NaCl-type LaTe / r²SCAN / shear modulus μ 23 GPa / Young's modulus of elasticity 62 GPa
cubic Nb3Rh (No. 223) / r2SCAN+rVV10 / shear modulus μ 97 GPa / Young's modulus of elasticity 253 GPa
γ-CuTi-type TiAg / r²SCAN / shear modulus μ 47 GPa / Young's modulus of elasticity 124 GPa
tetragonal Ta3B2 (No. 127) / PBEsol / shear modulus μ 199 GPa / Young's modulus of elasticity 481 GPa
tetragonal Sr6Cu3N5 (No. 105) / r²SCAN / shear modulus μ 30 GPa / Young's modulus of elasticity 79 GPa
cubic CaNb2O6 (No. 225) / r2SCAN+rVV10 / shear modulus μ 109 GPa / Young's modulus of elasticity 278 GPa
orthorhombic Li2Ge2O5 (No. 37) / r²SCAN / shear modulus μ 38 GPa / Young's modulus of elasticity 97 GPa
orthorhombic Mn3Fe (No. 71) / r²SCAN / shear modulus μ 77 GPa / Young's modulus of elasticity 179 GPa
orthorhombic Gd3Pd4Si4 (No. 71) / r2SCAN+rVV10 / shear modulus μ 70 GPa / Young's modulus of elasticity 177 GPa
monoclinic Y6C2N (No. 12) / r2SCAN+rVV10 / shear modulus μ 32 GPa / Young's modulus of elasticity 83 GPa
orthorhombic MnCo3Ge2 (No. 51) / r²SCAN / shear modulus μ 62 GPa / Young's modulus of elasticity 166 GPa
monoclinic PtCr2O8 (No. 12) / r2SCAN+D4 / shear modulus μ 22 GPa / Young's modulus of elasticity 54 GPa
hexagonal ThFe3Al2 (No. 191) / r²SCAN / shear modulus μ 66 GPa / Young's modulus of elasticity 165 GPa
tetragonal CoSb2O6 (No. 136) / r²SCAN / shear modulus μ 98 GPa / Young's modulus of elasticity 252 GPa
orthorhombic BeSiN2 (No. 33) / r2SCAN+rVV10 / shear modulus μ 188 GPa / Young's modulus of elasticity 447 GPa
orthorhombic NiIrGe2 (No. 31) / r²SCAN / shear modulus μ 86 GPa / Young's modulus of elasticity 220 GPa
monoclinic Ta2TeSe2 (No. 11) / r2SCAN+rVV10 / shear modulus μ 48 GPa / Young's modulus of elasticity 120 GPa
KHoTe4 (P4/nbm) / r2SCAN+rVV10 / shear modulus μ 21 GPa / Young's modulus of elasticity 51 GPa
triclinic WFe15P64 (No. 1) / r²SCAN / shear modulus μ 124 GPa / Young's modulus of elasticity 289 GPa
Y2CTe (R-3m) / r²SCAN / shear modulus μ 60 GPa / Young's modulus of elasticity 148 GPa
β-NiGa / PBEsol / shear modulus μ 49 GPa / Young's modulus of elasticity 135 GPa
AgHf7O16 (P1) / r²SCAN / shear modulus μ 103 GPa / Young's modulus of elasticity 266 GPa
SmAuCd (P-62m) / r²SCAN / shear modulus μ 25 GPa / Young's modulus of elasticity 67 GPa
orthorhombic Mo3B (No. 63) / r²SCAN / shear modulus μ 118 GPa / Young's modulus of elasticity 312 GPa
triclinic NiAl31O48 (No. 1) / r²SCAN / shear modulus μ 133 GPa / Young's modulus of elasticity 340 GPa
monoclinic La2Co2Ge2C (No. 12) / r²SCAN / shear modulus μ 48 GPa / Young's modulus of elasticity 123 GPa
hexagonal ScPd5 (No. 191) / r²SCAN / shear modulus μ 52 GPa / Young's modulus of elasticity 140 GPa
rhombohedral Pb3FeSn12Te16 (No. 160) / r2SCAN+rVV10 / shear modulus μ 21 GPa / Young's modulus of elasticity 53 GPa
orthorhombic Rb3(O2)2F (No. 71) / r²SCAN / shear modulus μ 10 GPa / Young's modulus of elasticity 27 GPa
tetragonal TiRu4Al3 (No. 139) / r²SCAN / shear modulus μ 114 GPa / Young's modulus of elasticity 291 GPa
monoclinic ordered Hf0.5Zr0.5Se0.5S2.5 (No. 6) / r²SCAN / shear modulus μ 18 GPa / Young's modulus of elasticity 46 GPa
orthorhombic Cu2CoTeO6 (No. 24) / r2SCAN+U / shear modulus μ 63 GPa / Young's modulus of elasticity 167 GPa